{"compound": "Si40C44H60 model of a-SiC:H at 42 at% H", "system": "reaction Si-CH3 + HBr → Si-Br + CH4 of one molecule with one Si-CH3 bond, at one 1.86 Å bond picked as typical, with the attacked Si bonded to 4 C, and the leaving C to 3 H and 1 Si at angles of 107°, 113° and 114° to the bond", "method": "r²SCAN on r²SCAN+rVV10 geometries", "remark": "barely checked against measurements; the glass is a bond-switching model; probably about 0.2 eV too low, to judge by coupled cluster on molecules; the highest of 2 saddles", "transition-state energy (relative to the free gas and the empty glass) [eV]": 2.00, "activation barrier (from the molecule's lowest state beside the bond) [eV]": 1.57}
{"compound": "As2Se3 (amorphous)", "system": "reaction As-As + H2 → As-H + H-As of one molecule with one As-As bond, at one 2.54 Å bond picked as typical, with the attacked As bonded to 2 Se and 1 As, and the leaving As to 2 Se and 1 As at angles of 86° and 96° to the bond", "method": "r²SCAN+rVV10", "remark": "barely checked against measurements; a learned potential made the glass; probably about 0.2 eV too low, to judge by coupled cluster on molecules", "transition-state energy (relative to the free gas and the empty glass) [eV]": 1.77, "activation barrier (from the molecule's lowest state beside the bond) [eV]": 1.62}
{"compound": "hydroxylated monoclinic ZrO2(-111) with 2.3 terminal OH, 2.3 bridging OH and 2.3 H2O per nm²", "system": "reaction O-H* + MgCp2 → O-Mg(C5H5)* + CpH (first ligand exchange), 1.33 nm² cell", "method": "r²SCAN+rVV10", "remark": "this method missed its lab check on barriers; a higher saddle may lie on the way", "transition-state energy (relative to the separated reactants) [eV]": -0.92, "reverse barrier (from the adsorbed products) [eV]": 0.74}
{"compound": "fluorinated bixbyite In2O3(111) with 3.4 F/nm²", "system": "ligand transfer F* + Al(C2H5)3 → C2H5* + AlF(C2H5)2, which hands C2H5 to a top In atom (originally bonded to 3 O and 3 F), 1.78 nm² cell", "method": "r²SCAN+rVV10", "remark": "this method missed its lab check on barriers; a higher saddle may lie on the way; a lower path may exist; the barrier may be largely the molecule's release from another site", "transition-state energy (relative to the separated reactants) [eV]": -0.66, "reverse barrier (from the adsorbed products) [eV]": 2.12}
{"compound": "CaMgSi2O6 (amorphous)", "system": "reaction Si-O + HF → Si-F + H-O of one molecule with one Si-O bond, at one 1.65 Å bond picked as typical, with the attacked Si bonded to 4 O, and the leaving O to 2 Si at an angle of 121° to the bond", "method": "r²SCAN on r²SCAN+rVV10 geometries", "remark": "barely checked against measurements; a learned potential made the glass; other bonds change too; probably about 0.2 eV too low, to judge by coupled cluster on molecules; the search is unsure in glasses with a metal", "transition-state energy (relative to the free gas and the empty glass) [eV]": 1.15}
{"compound": "WO3 (amorphous)", "system": "reaction W-O + H2S → W-SH + H-O of one molecule with one W-O bond, at one 1.93 Å bond picked as typical, with the attacked W bonded to 6 O, and the leaving O to 2 W at an angle of 109° to the bond", "method": "r²SCAN on r²SCAN+rVV10 geometries", "remark": "barely checked against measurements; a learned potential made the glass; its cells are open ones, with large voids; probably about 0.2 eV too low, to judge by coupled cluster on molecules; the search is unsure in glasses with a metal; the attacked bond doesn't fully break; a higher saddle may lie on the way", "transition-state energy (relative to the free gas and the empty glass) [eV]": 0.97, "activation barrier (from the molecule's lowest state beside the bond) [eV]": 1.22}
{"compound": "low-density amorphous SiO2", "system": "reaction Si-O + H2 → Si-H + H-O of one molecule with one Si-O bond, lowest found in a search over such bonds", "method": "r²SCAN on r²SCAN+rVV10 geometries", "remark": "barely checked against measurements; the glass is a bond-switching model; probably about 0.2 eV too low, to judge by coupled cluster on molecules", "transition-state energy (relative to the free gas and the empty glass) [eV]": 2.06}
{"compound": "amorphous La2Si2O7", "system": "reaction Si-O + CH3OH → Si-OCH3 + H-O of one molecule with one Si-O bond, at one 1.63 Å bond picked for a low transition state and for a low product, with the attacked Si bonded to 4 O, and the leaving O to 1 Si and 2 La at angles of 100° and 130° to the bond", "method": "r²SCAN on r²SCAN+rVV10 geometries", "remark": "barely checked against measurements; a learned potential made the glass; other bonds change too; probably about 0.2 eV too low, to judge by coupled cluster on molecules; the search is unsure in glasses with a metal; the highest of 2 saddles; includes a lasting rearrangement of the glass", "transition-state energy (relative to the free gas and the empty glass) [eV]": 0.48}
{"compound": "P2O5-SiO2 glass with an atomic ratio Si:P of 8:1 (model composition Si32P4O74)", "system": "reaction Si-O + H2S → Si-SH + H-O of one molecule with one Si-O bond, at one 1.62 Å bond picked for a low transition state, with the attacked Si bonded to 4 O, and the leaving O to 2 Si at an angle of 132° to the bond", "method": "PBE0-D3(BJ) on r²SCAN+rVV10 geometries", "remark": "barely checked against measurements; the glass is a bond-switching model; probably about 0.2 eV too low, to judge by coupled cluster on molecules", "transition-state energy (relative to the free gas and the empty glass) [eV]": 1.20, "activation barrier (from the molecule's lowest state beside the bond) [eV]": 1.42}
{"compound": "amorphous SiOₓ with x = 1.75 (modelled as Si40O70)", "system": "reaction Si-O + H2 → Si-H + H-O of one molecule with one Si-O bond, at one 1.65 Å bond picked for a low transition state, with the attacked Si bonded to 3 O and 1 Si, and the leaving O to 2 Si at an angle of 135° to the bond", "method": "r²SCAN+rVV10", "remark": "barely checked against measurements; the glass is a bond-switching model; probably about 0.2 eV too low, to judge by coupled cluster on molecules", "transition-state energy (relative to the free gas and the empty glass) [eV]": 1.90, "activation barrier (from the molecule's lowest state beside the bond) [eV]": 2.02}
{"compound": "amorphous SiOCN with 11% H (modelled as Si40O40N18C10H14)", "system": "reaction Si-C + H2S → Si-SH + H-C of one molecule with one Si-C bond, at one 2.03 Å bond picked for a low transition state, with the attacked Si bonded to 1 O, 1 N and 2 C, and the leaving C to 4 Si at angles of 99°, 115° and 116° to the bond", "method": "rev-vdW-DF2 on r²SCAN+rVV10 geometries", "remark": "barely checked against measurements; the glass is a bond-switching model; probably about 0.2 eV too low, to judge by coupled cluster on molecules; the highest of 2 saddles", "transition-state energy (relative to the free gas and the empty glass) [eV]": 1.37, "activation barrier (from the molecule's lowest state beside the bond) [eV]": 1.92}
{"compound": "amorphous Zn2SiO4", "system": "reaction Si-O + NH3 → Si-NH2 + H-O of one molecule with one Si-O bond, at one 1.61 Å bond picked as typical, with the attacked Si bonded to 4 O, and the leaving O to 1 Si and 2 Zn at angles of 108° and 143° to the bond", "method": "r²SCAN+rVV10", "remark": "barely checked against measurements; a learned potential made the glass; other bonds change too; probably about 0.2 eV too low, to judge by coupled cluster on molecules; the search is unsure in glasses with a metal; the attacked bond doesn't fully break", "transition-state energy (relative to the free gas and the empty glass) [eV]": 1.86}
{"compound": "methyl-terminated OSG (SiCOH) with Me/Si = 1.0 (Si22C22O33H66 cell)", "system": "reaction Si-CH3 + HBr → Si-Br + CH4 of one molecule with one Si-CH3 bond, at one 1.84 Å bond picked for a low transition state, with the attacked Si bonded to 3 O and 1 C, and the leaving C to 3 H and 1 Si at angles of 111°, 111° and 112° to the bond", "method": "PBE0-D3(BJ) on r²SCAN+rVV10 geometries", "remark": "barely checked against measurements; the glass is a bond-switching model; probably about 0.2 eV too low, to judge by coupled cluster on molecules", "transition-state energy (relative to the free gas and the empty glass) [eV]": 1.07, "activation barrier (from the molecule's lowest state beside the bond) [eV]": 1.58}
{"compound": "Al2SiO5 (amorphous)", "system": "reaction Al-O + H2 → Al-H + H-O of one molecule with one Al-O bond, lowest found in a search over such bonds", "method": "PBE0-D3(BJ) on r²SCAN+rVV10 geometries", "remark": "barely checked against measurements; a learned potential made the glass; probably about 0.2 eV too low, to judge by coupled cluster on molecules; the search is unsure in glasses with a metal", "transition-state energy (relative to the free gas and the empty glass) [eV]": 0.58}
{"compound": "InGaZnO4 (amorphous)", "system": "reaction In-O + NH3 → In-NH2 + H-O of one molecule with one In-O bond, at one 2.14 Å bond picked as typical, with the attacked In bonded to 6 O, and the leaving O to 1 Ga and 2 In at angles of 120° and 131° to the bond", "method": "rev-vdW-DF2 on r²SCAN+rVV10 geometries", "remark": "barely checked against measurements; a learned potential made the glass; other bonds change too; probably about 0.2 eV too low, to judge by coupled cluster on molecules; the search is unsure in glasses with a metal", "transition-state energy (relative to the free gas and the empty glass) [eV]": 2.32, "activation barrier (from the molecule's lowest state beside the bond) [eV]": 0.41}
{"compound": "(2×1)-reconstructed Si(100) carrying one F on every dimer atom", "system": "etch step (*Si)SiF3 + Br(g) → *Si• + SiBrF3(g) (Br• breaking the last Si-Si back bond; once the site has reacted with 2 F2), 1.18 nm² cell", "method": "HSE06-D3(BJ)//r²SCAN+rVV10 with a CCSD(T) cluster correction", "remark": "this method missed its lab check on barriers; a barrierless path may exist; its electronic state is in doubt; semilocal DFT tends to lower or remove radicals' barriers; without the halogen atom's spin-orbit coupling", "transition-state energy (relative to the separated reactants) [eV]": 0.54}
{"compound": "amorphous Al3O3N", "system": "reaction Al-N + H2 → Al-H + H-N of one molecule with one Al-N bond, at one 1.92 Å bond picked for a low transition state, with the attacked Al bonded to 1 O and 3 N, and the leaving N to 4 Al at angles of 101°, 106° and 133° to the bond", "method": "r²SCAN+rVV10", "remark": "barely checked against measurements; a learned potential made the glass; other bonds change too; probably about 0.2 eV too low, to judge by coupled cluster on molecules; the search is unsure in glasses with a metal", "transition-state energy (relative to the free gas and the empty glass) [eV]": 1.46, "activation barrier (from the molecule's lowest state beside the bond) [eV]": 0.79}
{"compound": "(2×1)-reconstructed Ge(100) carrying one F on every dimer atom", "system": "etch step (*Ge)GeF3 + Br(g) → *Ge• + GeBrF3(g) (Br• breaking the last Ge-Ge back bond; once the site has reacted with 2 F2), 1.28 nm² cell", "method": "HSE06-D3(BJ)//r²SCAN+rVV10 with a ωB97M-V cluster correction", "remark": "r2SCAN+rVV10 missed its lab check on barriers; a barrierless path may exist; any barrier to the etchant's arrival is left out; its electronic state is in doubt; semilocal DFT tends to lower or remove radicals' barriers; the saddle covers only a later part of the step; without the halogen atom's spin-orbit coupling", "transition-state energy (relative to the separated reactants) [eV]": -1.08}
{"compound": "Si-rich a-SiN:H with 13 at.% H (Si52N56H16 model)", "system": "reaction Si-Si + HCl → Si-Cl + H-Si of one molecule with one Si-Si bond, at one 2.43 Å bond picked for a low transition state, with the attacked Si bonded to 3 N and 1 Si, and the leaving Si to 1 H, 2 N and 1 Si at angles of 106°, 110° and 117° to the bond", "method": "r²SCAN on r²SCAN+rVV10 geometries", "remark": "barely checked against measurements; the glass is a bond-switching model; probably about 0.2 eV too low, to judge by coupled cluster on molecules; the highest of 2 saddles; the attacked bond doesn't fully break; a higher saddle may lie on the way", "transition-state energy (relative to the free gas and the empty glass) [eV]": 1.12, "activation barrier (from the molecule's lowest state beside the bond) [eV]": 1.24}
{"compound": "amorphous Hf2Si2O5N2", "system": "reaction Si-N + HBr → Si-Br + H-N of one molecule with one Si-N bond, lowest found in a search over such bonds", "method": "rev-vdW-DF2 on r²SCAN+rVV10 geometries", "remark": "barely checked against measurements; a learned potential made the glass; probably about 0.2 eV too low, to judge by coupled cluster on molecules; the search is unsure in glasses with a metal; the molecule may have easier ways to react; the attacked bond doesn't fully break; a higher saddle may lie on the way", "transition-state energy (relative to the free gas and the empty glass) [eV]": 1.89}
{"compound": "p-OSG (SiCOH) with 2 CH3 per 3 Si (cell composition Si27C18O45H54)", "system": "reaction Si-O + H2S → Si-SH + H-O of one molecule with one Si-O bond, at one 1.62 Å bond picked as typical, with the attacked Si bonded to 3 O and 1 C, and the leaving O to 2 Si at an angle of 141° to the bond", "method": "r²SCAN on r²SCAN+rVV10 geometries", "remark": "barely checked against measurements; the glass is a bond-switching model; probably about 0.2 eV too low, to judge by coupled cluster on molecules", "transition-state energy (relative to the free gas and the empty glass) [eV]": 1.91, "activation barrier (from the molecule's lowest state beside the bond) [eV]": 2.06}
{"compound": "MgSiO3 (amorphous)", "system": "reaction Mg-O + H2 → Mg-H + H-O of one molecule with one Mg-O bond, at one 1.91 Å bond picked for a low transition state, with the attacked Mg bonded to 5 O, and the leaving O to 1 Si and 2 Mg at angles of 88° and 170° to the bond", "method": "r²SCAN+rVV10", "remark": "barely checked against measurements; a learned potential made the glass; other bonds change too; probably about 0.2 eV too low, to judge by coupled cluster on molecules; the search is unsure in glasses with a metal; the attacked bond doesn't fully break", "transition-state energy (relative to the free gas and the empty glass) [eV]": 1.22, "activation barrier (from the molecule's lowest state beside the bond) [eV]": 1.32}
{"compound": "a-C:H with 36 at.% H (modeled as C96H54)", "system": "reaction C-C + HBr → C-Br + H-C of one molecule with one C-C bond, at one 1.58 Å bond picked for a low transition state, with the attacked C bonded to 1 H and 2 C, and the leaving C to 4 C at angles of 91°, 113° and 133° to the bond", "method": "r²SCAN on r²SCAN+rVV10 geometries", "remark": "barely checked against measurements; the glass is a bond-switching model; probably about 0.2 eV too low, to judge by coupled cluster on molecules; the highest of 2 saddles", "transition-state energy (relative to the free gas and the empty glass) [eV]": 0.61, "activation barrier (from the molecule's lowest state beside the bond) [eV]": 0.78}